DFT results

1. LaRhSn2 (Cmcm): GGA-PBE incompressibility 81 GPa
2. Nd3NbO7 (Cmcm): HSE crystal density 6.75 g/cm³, energy relative to competing phases 12 meV/atom